First-principles data

At the r²SCAN+rVV10 level, Mo2SeS3 in P21/m (temperature: 300) shows a lattice thermal conductivity κL in the c direction at room temperature from the phonon BTE with the r2SCAN functional of 2.62 W m-1 K-1. At the r²SCAN level, Nb9O21(AsO4) in I-4 shows a V/N of 14 Å³ per atom. According to HSE, CdSe2O5 in C2/c has a calculated band-gap energy of 4.5 eV. At the r²SCAN level, La3Mn4Sn4 (121) in Immm shows a surface energy per unit area of 0.9 J/m^2. At the r²SCAN level, Bi2TiO5 in Cmc21 shows an electronic contribution to the dielectric constant from r2SCAN of 5.20. At the r²SCAN level, K2Mg2O3 (11-1) in P21/c shows a surface energy per unit area of 0.8 J/m^2. According to r²SCAN, GaSn2Bi (100) in I-42d has a surface energy per unit area of 0.6 J/m^2. At the r²SCAN level, InSiTe3 in P-31m shows an electronic contribution to the dielectric constant from r2SCAN of 11.01. According to r²SCAN, Sn5Te6 in C2/m (temperature: 300) (remark: without scattering by electrons; metallic, and in good metals electrons carry most of the heat; the lattice part leaves out scattering by electrons, so may be too high) has a κL along the highest-κ direction at room temperature (r2SCAN, BTE) of 1.40 W m-1 K-1, a mean κ_lat at room temperature with no phonon–isotope scattering (r2SCAN phonon BTE) of 1.12 W m-1 K-1, an aa component of the lattice thermal conductivity tensor at room temperature (BTE with r2SCAN force constants) of 1.22 W m-1 K-1, a phonon thermal conductivity along b at room temperature from r²SCAN Boltzmann transport calculations of 1.02 W m-1 K-1 and a lattice thermal conductivity κL in the c direction at room temperature from the phonon BTE with the r2SCAN functional of 1.27 W m-1 K-1. At the r²SCAN level, MgBe2Te3 (010) in Cmc21 shows a surface energy per unit area of 0.3 J/m^2. According to AMSET without the carriers' screening of phonons (r²SCAN's bands fitted to HSE06's, with spin-orbit coupling), GeSiO3 in R-3 has a hole mobility at 900 K (AMSET) of 8 cm² V⁻¹ s⁻¹, a maximum p-type power factor at 900 K from AMSET of 2.5 μW/(cm K²), a thermoelectric power from AMSET for 10¹⁹ holes/cm³ at 900 K of 329 uV/K, a figure of merit zT at 900 K and optimal hole doping, using an assumed value of κl of 0.19, a second-best-axis μp at 900 K computed with AMSET of 8 cm² V⁻¹ s⁻¹ and a polar optical phonon scattering rate of holes in the pure crystal at 900 K of 347.8 per ps. According to r²SCAN, Hf6O2N in P-31m has a net spin moment of 0.0 μB per atom.